Within LAK ΔSCF on r2SCAN geometries, a Zn atom (with a share of the trapped electrons; neighbours O at 1.86, 2.00 and 2.21 Å; nearest metal In at 2.60 Å; 1.64 Å from the defect) at an O vacancy holding one H (charge -1; as H on metal; the missing O was bonded to 1 In, 1 Ga and 2 Zn; nearest metals Zn at 1.6 Å, In at 2.0 Å, In at 2.2 Å, Zn at 2.3 Å and Ga at 3.0 Å) in amorphous In-Ga-Zn-O (In:Ga:Zn = 4:2:3) (remark: not checked against measurements; a learned potential made the glass; it may ionize in a larger cell; metals trap two of the electrons, and in HSE06 such forms are almost never as stable as charge +1; without the cell's charged background, about 0.2 eV higher per unit of positive charge) is found to have a core-level Zn 2p binding-energy shift (relative to its element's mean in the defect-free film) of 0.12 eV.